First-principles data

Q: What does MACE-MPA-0 (machine-learned potential) give for ZrPt7 (Fm-3m) (ε_[111] = +1.5%, uniaxial)?
A: The E_strain is 2.624 meV per atom and the uniaxial stress (tension positive) is 3.447 GPa.

Q: What does r²SCAN+D3(BJ) give for HgO (P3221) (ε_[11-20] = +2%, uniaxial) (remark: doubtful)?
A: The hole effective mass (harmonic mean over directions) is 1.531 m_e.

Task: estimate the HSE06 result for YGe2 (I41/amd) (+2% biaxial strain in the (001) plane).
Answer: calculated band gap 0.00 eV
As measured, unstrained YGe2 (Cc (tetragonal), I41/amd) has a band gap of 0 eV (a metal, no gap).

Task: estimate the v2-sregTM result for ZrV2C (Cmcm) ((010) biaxial strain, ε_∥ = +2.4%, ε_⊥ = 0).
Answer: mean density of states in a window of roughly ±0.2 eV centred on E_F 0.776 states/eV per atom

Q: What does PBEsol give for K4ThSe4 (C2/m)?
A: The modulus of rigidity (Hill average) is 9.55 GPa, the VRH Young's modulus is 24.63 GPa, the Hill-averaged Poisson ratio is 0.289, the polycrystalline longitudinal sound velocity is 2.990 km s⁻¹ and the aggregate shear-wave velocity V_S is 1.629 km s⁻¹.

Task: estimate the MACE-MPA-0 (machine-learned potential) result for In2GaPBi2 (I-4m2).
Answer: formation enthalpy -0.03 eV/atom

Task: estimate the TASK result for TiCr2AlC2 (P63/mmc).
Answer: magnetic moment per atom 0.62 μB per atom

Task: estimate the LDA result for CdI2-type SiS2 (P-3m1) (at 2 GPa).
Answer: calculated band gap 1.02 eV

Task: estimate the HSE06+D3 result for Ga4Te2SeS (Pm) (+2% uniaxial strain along [010]).
Answer: distance from sulfur to the furthest atom in its first coordination sphere 2.418 Å and mean transverse strain ε_trans -0.474 %

Q: What does WC give for VCrMnGe (F-43m) (ε_[110] = -1.2%, uniaxial) (remark: doubtful: differences from other cells or methods may come from unequal k-meshes, smearings or other settings)?
A: The magnetic moment per atom is 0.45 μB per atom.

Task: estimate the PBEsol result for Cs4BiAsO5 (Cm) (remark: doubtful).
Answer: hole effective mass (harmonic mean over directions) 3.700 m_e

Q: What does PBEsol give for CsHgScF6 (P312)?
A: The calculated band gap is 3.33 eV.

Q: What does PET-MAD-S 1.6 (machine-learned potential) give for TiNbMo14 (Cmmm) (+3% uniaxial strain along [001])?
A: The atomic volume is 16.1 Å³/atom.

Task: estimate the r2SCAN result for CuGa4AlTe8 (P-42m).
Answer: atomic volume 30.3 Å³/atom

Task: estimate the HSE06 result for Ba2Sc2O5 (P4/mmm) (at 6 GPa).
Answer: ΔV/V_0 -4.666 %

Q: What does WC give for Ta3Zr2CN4 (P3m1)?
A: The mean density of states in a window of roughly ±0.2 eV centred on E_F is 0.520 states/eV per atom.